Calculated properties

rev-vdW-DF2//r2SCAN+rVV10 gives the Mo(110) surface carrying 7.2 adsorbed hydrogen atoms per nm², with no termination before adsorption (0.84 nm² cell) (remark: r2SCAN+rVV10 missed its lab check on level shifts) a WF of 4.88 eV and a work function change upon surface modification of 0.10 eV. rev-vdW-DF2 predicts that CH3O/TaSi2(10-12) adlayer system with Si termination (1.53 nm² cell) (remark: the surface itself rearranges; lies above a mixture of thinner and denser layers in rev-vdW-DF2) has a work function Φ at 7.9 nm⁻² of 3.07 eV and an average Bader charge per adsorbate at a coverage of 7.9 nm⁻² of -0.82 e.